Computed values

Q: What does r²SCAN+D3(BJ) give for a neutral S-on-Au antisite in AuHS [Aem2] (48-atom cell, from the pure elements)?
A: The formation enthalpy is 1.44 eV.

Task: estimate the PET-OMAD-S+D3(BJ) (machine-learned potential) result for Hg₂STe₂Zn [I-4m2, #119].
Answer: atomic volume 28.1 Å³ per atom

Q: What does rev-vdW-DF2 give for Hf4Ti2SiGe3 [Cm] (remark: doubtful: it includes the strain energy of another functional's geometry)?
A: The Hf₂TiSi₂–Hf₂TiGe₂ mixing energy (C2/m endmembers as reference) is -11.75 meV per atom.

Task: estimate the SCAN result for Al₆Co₂Ni₂RhRu [Pmm2, #25] (remark: doubtful: it includes the strain energy of another functional's geometry).
Answer: formation energy -0.87 eV/atom

Task: estimate the GGA-PBEsol result for the (10-10) IrMg₃Y₃Zn₂ surface [P-62m, #189] (6.2 Å thick layer).
Answer: WF 3.08 eV

Task: estimate the r²SCAN+rVV10 result for a Cr substitutional on Ga (Cr_Ga) (site 1 of 2) in gamma-GaSe (1/14 substitution).
Answer: net spin magnetic moment per cell 3 μB and highest spin magnetic moment among all atomic sites 3.182 μB

Task: estimate the r²SCAN result for the neutral Se self-interstitial (Seᵢ) in MnSe₄SnZn [Imma, #74] (28-atom supercell).
Answer: density of states within about 0.4 eV of the Fermi energy 0.220 states/eV per atom, degree of spin polarisation around EF 35.42 %, net spin magnetic moment per cell 18.84 μB and highest spin magnetic moment among all atomic sites 4.403 μB

Q: What does PET-MAD-S 1.6 (machine-learned potential) give for AgAl₆Ga₄Li₆Pd [P-62m, #189]?
A: The elastic tensor component C44 is 37.07 GPa, the maximum zone-centre vibrational frequency of the computational cell is 381.9 1/cm, the Li₃PdGa₂Al₃–Li₃AgGa₂Al₃ mixing energy (P-62m endmembers as reference) is 0.158 meV per atom, the Voigt-Reuss-Hill Poisson ratio ν_VRH is 0.223, the vL (polycrystal) is 5.423 km/s and the polycrystalline shear wave velocity is 3.240 km/s.

Q: What does HSE give for AlGa₂Ta [I4/mmm, #139]?
A: The calculated energy band gap is 0.00 eV.

Q: What does WC give for the (010) PbS₂Sn surface [C2/m, #12] (8.2 Å thick layer) (remark: doubtful: the cells may differ in a second way, such as a distortion that only some of them made, so their differences needn't come from the stated change)?
A: The E_vac − E_CBM is 3.35 eV.

Q: What does HSE give for the (10-10) beta-CN₂Sr surface (6.8 Å thick layer)?
A: The average nearest-neighbour interatomic distance is 1.526 Å, the geometric slab thickness excluding atomic radii is 7.396 Å and the closest atom–atom distance is 1.206 Å.

Q: What does r²SCAN give for the (110) Ir₄Nb₃Zn surface [P4/mmm, #123] (8.1 Å thick layer)?
A: The calculated energy band gap is 0.00 eV.

Q: What does DFT-LDA give for GeHfO₄ [P-42₁m, #113]?
A: The orientationally averaged effective hole mass (harmonic average) is 1.939 mₑ.

Task: estimate the BEEF-vdW result for Co₂Ir₁₂Ru [I4/m, #87].
Answer: magnetic moment per atom 0.22 μB/atom

Task: estimate the HSE result for the (100) surface of MgAg2GeTe4 [I-42m] (12.7 Å film).
Answer: E_vac − E_CBM 5.07 eV

Task: estimate the GGA-PBEsol result for the (100) BiInO₄ surface [Cmmm, #65] (10.2 Å thick layer).
Answer: γ_surf 1.35 J/m^2